Computed values

When orthorhombic Zr2Ir2Al (space group Immm) is calculated with r²SCAN, the Im ε_inter at ħω = 3 eV is 15 and the Im ε_inter at ħω = 5 eV is 12.

We ran r²SCAN on orthorhombic MnNi3 (space group Pmmm) and found that its Im ε_inter at ħω = 3 eV is 14 and its Im ε_inter at ħω = 5 eV is 7.2.

We ran r²SCAN on rhombohedral LaRhP2 (space group R-3m) and found that its Im ε_inter at ħω = 0.5 eV is 26, its Im ε_inter at ħω = 0.75 eV is 29, its Im ε_inter at ħω = 1 eV is 27, its Im ε_inter at ħω = 1.25 eV is 25, its Im ε_inter at ħω = 1.5 eV is 24 and its Im ε_inter at ħω = 2 eV is 19.

We ran r²SCAN on tetragonal Ni2ZnGa (space group P4/mmm) and found that its Im ε_inter at ħω = 3 eV is 5.8 and its Im ε_inter at ħω = 5 eV is 8.7.

We ran r²SCAN on ScRh3Zn2 (space group P-3m1) and found that its Im ε_inter at ħω = 3 eV is 12 and its Im ε_inter at ħω = 5 eV is 9.8.

We ran r²SCAN on cubic NbNiCuAl (space group F-43m) and found that its Im ε_inter at ħω = 0.5 eV is 6.2, its Im ε_inter at ħω = 0.75 eV is 17, its Im ε_inter at ħω = 1 eV is 32, its Im ε_inter at ħω = 1.25 eV is 29, its Im ε_inter at ħω = 1.5 eV is 19 and its Im ε_inter at ħω = 2 eV is 20.

We ran r2SCAN+rVV10 on monoclinic In3SnBi4 (space group C2/m) and found that its Im ε_inter at ħω = 3 eV is 12 and its Im ε_inter at ħω = 5 eV is 3.5.

When orthorhombic CuAg2Zn (space group Imm2) is calculated with r²SCAN, the Im ε_inter at ħω = 3 eV is 3.6 and the Im ε_inter at ħω = 5 eV is 4.0.

We ran r²SCAN on tetragonal Ca2Pd3PtSn4 (space group P-4m2) and found that its Im ε_inter at ħω = 3 eV is 4.7 and its Im ε_inter at ħω = 5 eV is 6.9.

We ran r²SCAN on tetragonal TiZn2In (space group P4/mmm) and found that its Im ε_inter at ħω = 0.5 eV is 22, its Im ε_inter at ħω = 0.75 eV is 21, its Im ε_inter at ħω = 1 eV is 21, its Im ε_inter at ħω = 1.25 eV is 16, its Im ε_inter at ħω = 1.5 eV is 18 and its Im ε_inter at ħω = 2 eV is 21.

We ran r²SCAN on tetragonal Ca2Pd3AgAs4 (space group P-4m2) and found that its Im ε_inter at ħω = 0.5 eV is 48, its Im ε_inter at ħω = 0.75 eV is 56, its Im ε_inter at ħω = 1 eV is 39, its Im ε_inter at ħω = 1.25 eV is 28, its Im ε_inter at ħω = 1.5 eV is 21 and its Im ε_inter at ħω = 2 eV is 7.4.

We ran r²SCAN on trigonal Mg3Cu8Ag (space group P3m1) and found that its Im ε_inter at ħω = 0.5 eV is 108, its Im ε_inter at ħω = 0.75 eV is 45, its Im ε_inter at ħω = 1 eV is 25, its Im ε_inter at ħω = 1.25 eV is 18, its Im ε_inter at ħω = 1.5 eV is 11 and its Im ε_inter at ħω = 2 eV is 7.9.

When tetragonal MnRh4Al3 (space group I4/mmm) is calculated with r²SCAN, the Im ε_inter at ħω = 0.5 eV is 19, the Im ε_inter at ħω = 0.75 eV is 25, the Im ε_inter at ħω = 1 eV is 26, the Im ε_inter at ħω = 1.25 eV is 25, the Im ε_inter at ħω = 1.5 eV is 22 and the Im ε_inter at ħω = 2 eV is 17.

When tetragonal CaPdIn6 (space group P4/mmm) is calculated with r²SCAN, the Im ε_inter at ħω = 0.5 eV is 60, the Im ε_inter at ħω = 0.75 eV is 36, the Im ε_inter at ħω = 1 eV is 27, the Im ε_inter at ħω = 1.25 eV is 32, the Im ε_inter at ħω = 1.5 eV is 27 and the Im ε_inter at ħω = 2 eV is 33.

When YPdGa4 (space group Cmcm) is calculated with r²SCAN, the Im ε_inter at ħω = 0.5 eV is 73, the Im ε_inter at ħω = 0.75 eV is 56, the Im ε_inter at ħω = 1 eV is 43, the Im ε_inter at ħω = 1.25 eV is 35, the Im ε_inter at ħω = 1.5 eV is 37 and the Im ε_inter at ħω = 2 eV is 30.

We ran r²SCAN on LiAu5 (space group Cmmm) and found that its Im ε_inter at ħω = 0.5 eV is 90, its Im ε_inter at ħω = 0.75 eV is 47, its Im ε_inter at ħω = 1 eV is 27, its Im ε_inter at ħω = 1.25 eV is 18, its Im ε_inter at ħω = 1.5 eV is 13 and its Im ε_inter at ħω = 2 eV is 6.2.